HSE06+D3 predicts that CaMgSbI in R-3m (remark: without LO-TO splitting) has a top optical phonon of 266 cm⁻¹.
SevenNet-0 (machine-learned potential) predicts that ZrAuRh in I4mm (remark: without LO-TO splitting) has a top optical phonon of 151 cm⁻¹.